Simulation summary

| Compound | Theory | Remark | Kubo–Greenwood electrical resistivity at 300 K [μΩ-cm] |
|---|---|---|---|
| amorphous Ti55N25Si20 | r²SCAN | a learned potential made the glass | 227 |
| amorphous Ti59Ta33Ni8 | r²SCAN | a learned potential made the glass; some cells are partly ordered | 165 |
| Pd80Si20 metallic glass (at.%) | r²SCAN | a learned potential made the glass | 94.9 |
| amorphous Ta50N28B22 | r²SCAN | a learned potential made the glass | 271 |
| amorphous Cu64La23Al13 | r²SCAN | a learned potential made the glass | 145 |
| Ni57Zr35Si8 metallic glass | r²SCAN | a learned potential made the glass | 186 |
| Ni61Si39 metallic glass | r²SCAN | a learned potential made the glass | 185 |
| amorphous Ti64B30W6 | r²SCAN | a learned potential made the glass | 208 |
| Cu71Zr29 metallic glass | r²SCAN | a learned potential made the glass | 156 |
| amorphous Mo57N24Zn19 | r²SCAN | a learned potential made the glass | 194 |
| Mo46Al20B34 metallic glass | r²SCAN | a learned potential made the glass | 210 |